ScAlGe (Cmcm); DFT-r2SCAN; resistivity at 300 K (a) 16 μΩ cm; resistivity at 300 K (b) 30 μΩ cm; resistivity at 300 K (c) 20 μΩ cm
ordered NiGe0.5Si0.5 (Pmc2_1); DFT-r2SCAN; resistivity at 300 K (a) 9.8 μΩ cm; resistivity at 300 K (b) 11 μΩ cm; resistivity at 300 K (c) 9.6 μΩ cm
ordered Hf0.5Ti0.5B2 (P6/mmm); PBEsol with spin–orbit coupling; resistivity at 300 K (a) 5.4 μΩ cm; resistivity at 300 K (c) 8.0 μΩ cm
ordered TiGa0.75Al0.25 (Pmmm); DFT-r2SCAN; resistivity at 300 K (a) 13 μΩ cm; resistivity at 300 K (b) 28 μΩ cm; resistivity at 300 K (c) 14 μΩ cm
SrMg2Pt (Cmcm); DFT-r2SCAN; resistivity at 300 K (a) 22 μΩ cm; resistivity at 300 K (b) 28 μΩ cm; resistivity at 300 K (c) 14 μΩ cm
CaPdIn4 (Cmcm); DFT-r2SCAN; resistivity at 300 K (a) 12 μΩ cm; resistivity at 300 K (b) 21 μΩ cm; resistivity at 300 K (c) 17 μΩ cm
La3Pd4Ge4 (Immm); DFT-r2SCAN; resistivity at 300 K (a) 64 μΩ cm; resistivity at 300 K (b) 79 μΩ cm; resistivity at 300 K (c) 130 μΩ cm
Ba2IrO3 (Immm); DFT-r2SCAN; resistivity at 300 K (a) 4.1 μΩ cm; resistivity at 300 K (b) 160 μΩ cm; resistivity at 300 K (c) 2900 μΩ cm
NbPt2 (Immm); DFT-r2SCAN; resistivity at 300 K (a) 7.4 μΩ cm; resistivity at 300 K (b) 13 μΩ cm; resistivity at 300 K (c) 32 μΩ cm
LaRhIn (P-62m); DFT-r2SCAN; resistivity at 300 K (a) 120 μΩ cm; resistivity at 300 K (c) 70 μΩ cm
Ca3Ni7B2 (R-3m); DFT-r2SCAN; resistivity at 300 K (a) 36 μΩ cm; resistivity at 300 K (c) 14 μΩ cm
NdPdAs (P6_3/mmc); DFT-r2SCAN; resistivity at 300 K (a) 68 μΩ cm; resistivity at 300 K (c) 250 μΩ cm
Ti3SiC (Cmcm); DFT-r2SCAN; resistivity at 300 K (a) 15 μΩ cm; resistivity at 300 K (b) 60 μΩ cm; resistivity at 300 K (c) 42 μΩ cm
SrIrGa6 (P4/mmm); DFT-r2SCAN; resistivity at 300 K (a) 19 μΩ cm; resistivity at 300 K (c) 37 μΩ cm
NbPd6Zn (P4/mmm); DFT-r2SCAN; resistivity at 300 K (a) 14 μΩ cm; resistivity at 300 K (c) 35 μΩ cm
Hf2Ag (I4/mmm); DFT-r2SCAN; resistivity at 300 K (a) 18 μΩ cm; resistivity at 300 K (c) 19 μΩ cm